Simulation summary

DFT-r2SCAN gives nitrogen at the asymmetric Σ75 (3 4̄ 0)/(2 1̄1 10) grain boundary with 52.2° misorientation in body-centered cubic tungsten (lowest-energy configuration from the search, coverage 2.66 nm⁻²) (remark: not checked against measurements) an average segregation energy per solute atom, referenced to the solute's most stable site in bulk W (negative = bound) of -2.84 eV.